Simulation summary

[r²SCAN+rVV10] InGaN2 [Pna21]: formation energy = -0.42 eV atom⁻¹
[r2SCAN] Sm3AgN [Imma]: formation energy = -0.83 eV atom⁻¹
[r²SCAN+rVV10] kesterite Cu2ZnSnSe4 [I-4]: calculated min. direct gap = 0.08 eV; vs measured: band gap = 0.96 eV (kesterite, direct, at zone centre, optical absorption)
[r2SCAN] Hf3In2N2 [R-3m]: mass density = 11.49 g/cm³, energy relative to the most stable decomposition products = 98 meV atom⁻¹, cohesive energy per atom = 5.90 eV atom⁻¹, N(EF) = 0.52 per eV per atom
[r2SCAN] NaSr5Tl6 [Immm]: formation energy = -0.45 eV atom⁻¹
[r2SCAN] Y3GaN2 [P63/mmc], (0001) facet: surface energy σ = 1.60 J/m2
[r²SCAN+rVV10] Mg3CdS4 [I-42m], (110) surface: surface energy σ = 0.73 J/m2
[r2SCAN] Sc16Cu32Ga15Ge [Im-3m]: net magnetization = 0.00 μB/atom
[r2SCAN] KPd2Hg3 [Cmcm], (100) surface: E_ads of CO (r2SCAN) = -1.01 eV
[r2SCAN] Y6FeBi2 [P-62m], (11-20) facet: E_ads(H) from r2SCAN = -1.26 eV, E_ads of CH3 (r2SCAN) = -0.53 eV, ΔE(H*) − ΔE(CH3*) computed with r2SCAN = -0.72 eV
[r2SCAN] Ca7GaIr16O48 [Cm]: mass density = 7.69 g/cm³, energy relative to the most stable decomposition products = 51 meV atom⁻¹, cohesive energy per atom = 5.06 eV atom⁻¹
[r2SCAN] Pd3Tl2S2 [R-3m], neutral S vacancy, S-rich: formation enthalpy = 2.20 eV
[r2SCAN] Nb3Mo3AlSn [R3], (12-32) surface: surface energy σ = 2.47 J/m2
[r2SCAN] Y5Fe2Te2 [Cmcm]: G-modulus = 35 GPa, Young's modulus (Y) = 89 GPa
[r²SCAN, against HSE06's band edges] BaZn2O3 [Immm], interstitial Cl: donor level below the CBM = 1.64 eV, acceptor ionization energy ΔEA from the valence band edge = 1.52 eV, energy separation between the deepest defect level and the nearest band edge = 1.52 eV
[r²SCAN+U] Ca2NiTeO6 [P21/c]: G-modulus = 74 GPa, Young's modulus (Y) = 190 GPa